Computed values

crystal & symmetry & method & result \\
\hline
orthorhombic NiIrO$_4$ & Cmmm & r2SCAN+U & electrons per atom (filled shells, Ni 3d) 8.1; band centre from the Fermi level (filled shells, Ni 3d) -3.42 eV; electrons per atom (filled shells, Ir 5d) 6.2; band centre from the Fermi level (filled shells, Ir 5d) -4.89 eV; electrons per atom (filled shells, O 2p) 4.9; band centre from the Fermi level (filled shells, O 2p) -4.25 eV \\
ZnTa2O6 & Imm2 & r2SCAN with spin–orbit coupling & valence spin splitting 3 meV; conduction spin splitting 18 meV; conduction spin splitting coefficient α 0.29 eV Å \\